formula & space group & method & remark & energy of mixing ΔE_mix (reference states: SrCaSn and SrCaGe, both in space group Pnma) [meV per atom] \\
\hline
Sr4Ca4Sn3Ge & No. 6 & revTPSS & doubtful: it includes the strain energy of another functional's geometry & 5.237 \\